Calculated properties

Calculations on Ac₄AsPH₄Br₂ (C2/m) with TM yield an enthalpy of mixing ΔH_mix from the P-3m1 end members Ac₂PH₂Br and Ac₂AsH₂Br of 1.385 meV per atom.
Calculations on ScIn2AlN4 (Cmmm) (at 4.5 GPa) with GGA-PBEsol yield a V/N of 11 Å³/atom.
Calculations on MgTe (Fm-3m) (+4.5% biaxial strain in the (111) plane) with GGA-PBEsol yield a strain-induced change in total energy of 29.72 meV per atom and a half-trace of the in-plane stress tensor (compression negative) of 3.825 GPa.
Calculations on CuRh3 (I4/mmm) with DFT-LDA yield a V/N of 13 Å³/atom.
Calculations on CO2 (C2/c) with r2SCAN+D3(BJ) (remark: doubtful) yield a unit cell dimension a of 6.100 Å and a cell parameter along the c axis of 5.027 Å.
Calculations on Al₂W₂Ti (P4/mbm) with r²SCAN yield a V/N of 15 Å³/atom.
With r2SCAN+D3(BJ)+SOC, we obtain for NbSbS (Immm) an electronic DOS in a window of about ±0.2 eV centered on the Fermi energy of 0.744 states/eV per atom.
Calculations on LaYO₃ (R32) with r2SCAN+D3(BJ)-ATM yield a V/N of 16 Å³/atom.